First-principles data

Within DFT-r2SCAN, Ba2Ca3Bi3O12 (P-62m) is found to have a formation energy of -2.2 eV/atom.
SrCoGe (Pnma) was studied in DFT-r2SCAN, where its magnetic moment equals 0.0 μB/atom.
Hf7O11N2 (P1) was studied in r2SCAN+rVV10, where its calculated band gap equals 4.0 eV.
Within DFT-HSE06, Na2TeI6 (R-3) is found to have a calculated least direct gap of 2.67 eV.
CrVO3 (P21/c) was studied in r2SCAN+U, where its largest atomic moment equals 2.39 μB, its magnetisation equals 0.00 T and its lead of parallel spins over the best other order equals -29 meV per magnetic atom.
Within DFT-r2SCAN, BaMnSbF (P4/nmm) is found to have a volume of 25 Å³/atom.
CaBe2AsP (Pnma) was studied in DFT-HSE06, where its calculated band gap equals 1.0 eV.
Within DFT-r2SCAN, Fe5Be2P (I4/mmm) is found to have a density of 6.51 g/cm³, an energy above competing phases of 161 meV/atom, a cohesive energy of 4.35 eV/atom and a states at Fermi level of 0.49 per eV per atom.
Li6Zr2O7 (C2/c) was studied in DFT-HSE06, where its calculated least direct gap equals 5.74 eV.
Within PBE with spin-orbit coupling, by independent particles and with the shift to HSE06's gap, IrTe6Br3 (R-3c) (gap: HSE06, wavelength: 589, thickness: 500) is found to have an electronic permittivity by independent particles with spin-orbit coupling of 11.82.
NaCoS2 (R-3m) (start: r²SCAN) was studied in GW (G₀W₀@r2SCAN), where its calculated band gap equals 1.5 eV.
YThHf2N5 (Cm) was studied in DFT-PBEsol, where its density equals 9.39 g/cm³.
B3O4F (Pc) was studied in r2SCAN+rVV10, where its density equals 2.07 g/cm³, its energy above competing phases equals 41 meV/atom and its cohesive energy equals 6.51 eV/atom.
Ba3SrI4F4 (P4mm) was studied in DFT-r2SCAN, where its volume equals 29 Å³/atom.
Within DFT-PBE, europium hydride chloride (EuHCl) (R-3m) is found to have a density of 4.18 g/cm³, an energy above competing phases of 76 meV/atom, a cohesive energy of 3.34 eV/atom and a states at Fermi level of 0.43 per eV per atom.
Within DFT-PBE, NiBe2B (Fm-3m) is found to have a formation energy of 0.0 eV/atom.